{"compound": "AgMg8Cd7Te16(100)", "space_group": "#1", "method": "DFT-r2SCAN", "γ_surf [J m⁻²]": 0.26}
{"compound": "Cs3Sc8Zr4O8N8(0001)", "space_group": "#166", "method": "r2SCAN+rVV10", "γ_surf [J m⁻²]": 0.40}
{"compound": "Hf2MnAl3", "space_group": "R-3m", "system": "(01-12) surface", "method": "DFT-r2SCAN", "γ_surf [J m⁻²]": 2.10}
{"compound": "LiSn4Se8", "space_group": "R-3m", "system": "(0001) surface", "method": "DFT-r2SCAN", "γ_surf [J m⁻²]": 0.12}
{"compound": "Si9O2N6", "space_group": "P21", "system": "(103) surface", "method": "DFT-r2SCAN", "γ_surf [J m⁻²]": 1.87}
{"compound": "SrCuGa(221)", "space_group": "#198", "method": "DFT-r2SCAN", "γ_surf [J m⁻²]": 0.93}
{"compound": "Ga5As3S3(010)", "space_group": "#33", "method": "r2SCAN+rVV10", "γ_surf [J m⁻²]": 0.61}
{"compound": "Pt4Si(111)", "space_group": "#65", "method": "DFT-r2SCAN", "γ_surf [J m⁻²]": 1.75}
{"compound": "Na6Bi2O(11-1)", "space_group": "#12", "method": "r2SCAN+rVV10", "γ_surf [J m⁻²]": 0.39}
{"compound": "Mg2Mo3O8(10-13)", "space_group": "#186", "method": "r2SCAN+U+rVV10", "remark": "may be polar", "γ_surf [J m⁻²]": 1.67}
{"compound": "EuAl3(11-24)", "space_group": "#194", "method": "DFT-r2SCAN", "γ_surf [J m⁻²]": 0.97}
{"compound": "AuTi6O12Cl", "space_group": "C2/c", "system": "(110) surface", "method": "DFT-r2SCAN", "γ_surf [J m⁻²]": 0.47}
{"compound": "CsGaSe2-mC16(110)", "method": "r2SCAN+rVV10", "γ_surf [J m⁻²]": 0.20}
{"compound": "Ir3PtP2", "space_group": "I41md", "system": "(110) surface", "method": "DFT-r2SCAN", "γ_surf [J m⁻²]": 1.72}
{"compound": "TbLu3Fe4Si8(010)", "space_group": "#6", "system": "no spin", "method": "DFT-r2SCAN", "γ_surf [J m⁻²]": 1.72}
{"compound": "MgIn4(001)", "space_group": "#139", "method": "r2SCAN+rVV10", "γ_surf [J m⁻²]": 0.48}
{"compound": "Sr4CeO6(10-11)", "space_group": "#167", "method": "DFT-r2SCAN", "γ_surf [J m⁻²]": 0.77}
{"compound": "La2FeB10(010)", "space_group": "#55", "method": "DFT-r2SCAN", "γ_surf [J m⁻²]": 2.61}
{"compound": "B8SbAs5P2", "space_group": "Pm", "system": "(021) surface", "method": "DFT-r2SCAN", "γ_surf [J m⁻²]": 1.25}
{"compound": "BaZnO2(01-12)", "space_group": "#152", "method": "DFT-r2SCAN", "γ_surf [J m⁻²]": 0.84}
{"compound": "LiGaO2(101)", "space_group": "#62", "method": "r2SCAN+rVV10", "γ_surf [J m⁻²]": 1.37}
{"compound": "Cs2Rb2PdTe2Cl2", "space_group": "Cmmm", "system": "(110) surface, another cut", "method": "r2SCAN+rVV10", "γ_surf [J m⁻²]": 0.35}
{"compound": "HoErWB6(0001)", "space_group": "#183", "method": "r2SCAN+rVV10", "γ_surf [J m⁻²]": 3.21}
{"compound": "Mo3PtN", "space_group": "Pm-3m", "system": "(111) surface", "method": "DFT-r2SCAN", "γ_surf [J m⁻²]": 2.44}